When Sr2Fe2Ge2C in C2/m is calculated with r²SCAN, the V_zz at the Ge nucleus is 11.1 ×10²¹ V/m², the EFG asymmetry (Ge) is 0.49, the size of the Ge NMR quadrupolar coupling C_Q is 52.4 MHz, the Ge NQR frequency ν_NQR (highest line) is 8.56 MHz, the V_zz at the C nucleus is -3.07 ×10²¹ V/m² and the EFG asymmetry (C) is 0.09.
When Pt₅Fe₃ in C2/c, no. 15 is calculated with r²SCAN, the unscreened plasma frequency is 4.14 eV, the root-mean-square Fermi velocity is 4.37 ×10⁵ m/s, the product of resistivity and mean free path is 16.3 ×10⁻¹⁶ Ω m², the minimum plasma energy ħω_p is 3.35 eV, the maximum Drude plasma frequency is 4.50 eV and the best-axis ρλ is 13.3 ×10⁻¹⁶ Ω m².
When Ca₃BaTe₄ in P6₃/mmc, no. 194 is calculated with r²SCAN+rVV10, the E_form is -1.9 eV atom⁻¹.
We ran r²SCAN+rVV10 on EuCd2I6 in R-3m and found that its modulus of the Eu atomic spin moment with SO coupling is 6.88 μB and its total spin magnetic moment with spin-orbit coupling is 6.98 μB per formula unit.
We ran r²SCAN + SOC on orthorhombic perovskite NaSbO₃ and found that its valence-band spin-splitting energy is 0.00 meV, its VB spin-splitting coefficient α is 0.00 eV Å, its spin splitting of the conduction band is 0.00 meV and its conduction-band spin-splitting coefficient α is 0.00 eV Å.
When Ir₃MnLa₂As₄ in P4̄m2, no. 115 is calculated with r²SCAN, the ρλ figure of merit along the worst transport axis is 41.8 ×10⁻¹⁶ Ω m².
We ran r²SCAN+rVV10 on GdFrTe₄ in P4/nbm, no. 125 and found that its largest local spin moment inside an integration sphere is 7.07 μB.
We ran r²SCAN on AlNiPt₂ in Fm3̄m, no. 225 and found that its mean Ni spin magnetic moment including the spin polarization it induces is 0.41 μB.